Computed values

triclinic Ni2InGaO5 (nickel indium gallium oxide) (P-1) by r2SCAN+U → volume 10.7 Å³ per atom
ZrNbMoN5 (Pnma) by r2SCAN → volume 12.8 Å³ per atom